| crystal | space group | functional | result |
|---|---|---|---|
| tetragonal TiErSi | P4/nmm | DFT-r2SCAN | resistivity times mean free path along worst axis 61.6 ×10⁻¹⁶ Ω m²; spin polarisation of current -8 % |
| Ca3Pt2As4 | C2/m | DFT-r2SCAN | resistivity times mean free path along worst axis 75.9 ×10⁻¹⁶ Ω m² |
| ScZr2Ga6 | P6/mmm | DFT-r2SCAN | resistivity times mean free path along worst axis 28.5 ×10⁻¹⁶ Ω m² |
| monoclinic PuSeS | P2₁/c | DFT-r2SCAN | resistivity times mean free path along worst axis 511 ×10⁻¹⁶ Ω m²; spin polarisation of current -5 % |
| orthorhombic PdCuS₂ | Pmna | DFT-r2SCAN | resistivity times mean free path along worst axis 39.3 ×10⁻¹⁶ Ω m² |
| monoclinic Zn₁₁PtMg | C2/m | DFT-r2SCAN | resistivity times mean free path along worst axis 13.3 ×10⁻¹⁶ Ω m² |
| rhombohedral In₆NiMgBa₂ | R3̄m | DFT-r2SCAN | resistivity times mean free path along worst axis 35.8 ×10⁻¹⁶ Ω m² |
| orthorhombic Ga₃Rh | Cmcm | DFT-r2SCAN | resistivity times mean free path along worst axis 21.7 ×10⁻¹⁶ Ω m² |
| rhombohedral Co₆Nb₃Ta₄ | R3̄m | DFT-r2SCAN | resistivity times mean free path along worst axis 31.1 ×10⁻¹⁶ Ω m² |
| Sr3Pd2Al | P21/c | DFT-r2SCAN | resistivity times mean free path along worst axis 42.9 ×10⁻¹⁶ Ω m² |
| tetragonal AuCu₅Pd₂ | I4/mmm | DFT-r2SCAN | resistivity times mean free path along worst axis 11.0 ×10⁻¹⁶ Ω m² |
| monoclinic Pt₄Pd₃Mg₂ | C2/m | DFT-r2SCAN | resistivity times mean free path along worst axis 18.7 ×10⁻¹⁶ Ω m² |
| orthorhombic CrCuBaTe₃ | Cmcm | r2SCAN+rVV10 | resistivity times mean free path along worst axis 298 ×10⁻¹⁶ Ω m²; spin polarisation of current 77 % |
| V2Mn | Cmcm | DFT-r2SCAN | resistivity times mean free path along worst axis 18.9 ×10⁻¹⁶ Ω m²; spin polarisation of current 20 % |
| tetragonal Ru₂WV₅ | I4/mmm | DFT-r2SCAN | resistivity times mean free path along worst axis 11.4 ×10⁻¹⁶ Ω m² |
| Y4SnGeN2 | P-6m2 | DFT-r2SCAN | resistivity times mean free path along worst axis 159 ×10⁻¹⁶ Ω m² |